Calculated properties

Task: estimate the HSE06+D3 result for chalcopyrite MgSiAs2 [I-42d].
Answer: formation energy from the elements -0.4 eV/atom

Task: estimate the r²SCAN+rVV10 with independent particles and HSE06's gap result for PdSeO3 [C2/m] (gap: HSE06, wavelength: 589, thickness: 500).
Answer: difference in optical absorption threshold between polarizations 0.50 eV, optical absorption coefficient α at 589 nm 0.00 per μm, theoretical maximum solar cell efficiency for a film 500 nm thick 5.7 % and high-frequency dielectric constant ε_∞ in the independent-particle approximation 4.68